- chalcopyrite SnBeP₂(101) slab: r2SCAN+rVV10 surface energy 1.13 J/m²